Simulation summary

Task: estimate the r²SCAN result for the ScVB₄ (112̄0) surface (P6/mmm, hexagonal) (9.1 Å slab).
Answer: surface energy 3.3 J/m²

Q: What does HISS give for the Sr₂ZnPAs (100) surface (P2₁/m, monoclinic) (21.1 Å slab) (remark: doubtful: it includes the strain energy of another functional's geometry)?
A: The surface energy is 0.4 J/m².